Simulation summary

MACE-MPA-0 (machine-learned potential) gives BiNi2GaO6 in R3 (remark: without LO-TO splitting) a highest phonon wavenumber at q = 0 (without LO–TO splitting) of 596 cm⁻¹. GLLB-SC gives GeH3Br in Cmc21 (remark: doubtful) a directionally averaged hole effective mass (harmonic mean) of 1.576 m_0. r2SCAN+D3(BJ) gives Cd5Zn2S6Se in R3m (remark: doubtful: it includes the strain energy of another functional's geometry) an E_form of -0.8 eV/atom. GGA-PBEsol gives Rb₄HClBr₂ in P2/m, monoclinic a density of 3.118 g/cm^3, an average nearest-neighbor distance ⟨dNN⟩ of 3.231 Å, a lattice parameter a of 8.055 Å, a lattice constant b of 4.654 Å, a cell length c of 8.099 Å and a β angle of the conventional unit cell of 109.3 °. LDA gives PdNiCuSn in Pmmm (+2.4% shear strain between [001] and [010]) (remark: without LO-TO splitting) a highest phonon wavenumber at q = 0 (without LO–TO splitting) of 242 cm⁻¹. PET-OMat-S (machine-learned potential) predicts that Sn₅RhU in P4/mmm, tetragonal has an E_form of -0.2 eV/atom. OFR2 gives B2 GaCo in Pm-3m, cubic a theoretical bandgap of 0.0 eV. HSE predicts that LiYBaS₃ in P2₁/m, monoclinic has a theoretical min. direct gap of 2.733 eV.